Calculated properties

[PBE] In4NPAs2 (space group P1) (remark: doubtful: the average over energy may be far from the value at the Fermi level itself, and can even change the other way): density of states within about 0.4 eV of the Fermi level = 0.105 states/eV per atom
[LDA] Ti2Hf2N4Br3Cl (space group #6) (remark: doubtful): electron effective mass = 0.44 electron masses
[HSE06] AlGa2As3 (space group #8), neutral Ga-on-Al antisite, 30-atom simulation cell (remark: doubtful): calculated widest gap near the Fermi level = 1.502 eV
[PBE+D3(BJ)] Sn4HfS7Se3 (space group #1), As incorporated on the Se sublattice (site 1 of 3), 1/6 substitution: lattice constant a = 3.663 Å, lattice constant b = 8.727 Å, lattice constant c = 11.53 Å, mean distance from the doped site to its 3 nearest neighbours = 2.733 Å, change in volume per atom = -0.547 %
[PBE+D3(BJ)] ordered Sn0.75Ge0.25Se2 (space group #164): volume = 24.6 Å³ per atom
[PBEsol] ordered CdS0.5Se0.5 (space group #156), neutral S vacancy defect, 36-atom simulation cell: mean outward shift of the defect site's first shell of neighbours = -0.232 Å, largest shift of a host atom = 0.733 Å
[HSE06] V2ZrO6H2, neutral vanadium vacancy defect in a sheet, 33-atom simulation cell (remark: doubtful): ionization energy = 7.09 eV
[HSE06@PBE] TlCsClI (space group #99): calculated band gap = 3.34 eV
[PBE] L10 PtCo (space group #123), (110)-oriented surface, 5.7 Å thin film: surface energy = 2.20 J/m²
[PBE] NiMg (space group Pm-3m), (110) surface, 6.4 Å film: work function = 4.10 eV
[LDA] ordered Si0.5Ge2.5N4 (space group #6), Sb incorporated on the Ge sublattice (site 2 of 5), 20% Sb substitution (remark: doubtful: the moment doesn't fit the electron count, so bands are partly filled on this k-mesh): net spin moment of the cell = 0.817 μB, largest spin moment on one atom = 0.137 μB
[PBEsol] SnGeSiN4 (space group P21/m): shear modulus (Hill average) = 60.36 GPa, Young's modulus (Hill average) = 162.5 GPa, Poisson's ratio (Hill average) = 0.346, Vickers hardness (empirical estimate) = 9.114 GPa, longitudinal speed of sound in a polycrystal = 7.144 km/s
[r2SCAN] ReRuB4 (space group P-6m2): lattice constant a = 2.909 Å, lattice constant c = 7.358 Å
[HSE06@PBE] cristobalite-like germanium diselenide (space group #122), (110)-oriented surface, 6.1 Å thin film: calculated smallest direct gap = 2.019 eV; vs measured: bulk GeSe2 (P21/c): band gap = 2.5 eV (crystalline)
[PBE] NiHfSi, (110) slab, thickness ≈ 10 Å, indices referred to the ordered cell, Sc substituted for the outermost Hf: work function = 3.69 eV
[LDA] hcp nickel (space group #194), (0001)-oriented surface, 12.1 Å thin film: density of states within about 0.2 eV of the Fermi level = 1.977 states/eV per atom, spin polarisation near the Fermi level = -81.80 %, largest spin moment on one atom = 0.642 μB
[PBE] Fe2CoNi (space group Cm): magnetic moment = 1.86 μB per atom
[PBEsol] W, (110) film, about 13 Å thick, with Co for the outermost W: magnetic moment = 0.32 μB per atom
[PBE] Zn6Cd2S6TeSe (space group #6): electron effective mass = 0.14 electron masses
[PBEsol] GaNi2As (space group #26), (010)-oriented surface, 17.0 Å thin film: mean distance to the nearest neighbour = 2.316 Å, distance between the film's outermost nuclei = 15.39 Å, shortest distance between two atoms = 2.227 Å
[RPBE] Al2PAs (space group R3m), (11-20) surface, 9.9 Å film (remark: doubtful: it includes the strain energy of another functional's geometry): surface energy = 0.68 J/m²
[PBE] 3C-SiC (space group F-43m): calculated band gap = 1.37 eV; vs measured: band gap = 2.3 eV (3C, indirect)
[MACE-MPA-0 (machine-learned potential)] SnBaNaKO4 (space group #2): shear modulus (Hill average) = 28.31 GPa, Young's modulus (Hill average) = 69.72 GPa, highest zone-centre vibration of the computed cell = 489.0 cm⁻¹, energy of mixing from K2BaSnO4 and Na2BaSnO4 in the C2/m structure = 15.47 meV/atom
[PBEsol] Zr2GeSiO8 (space group #82), Y incorporated on the Zr sublattice (site 1 of 2), 1/4 substitution: substitution energy = 2.06 eV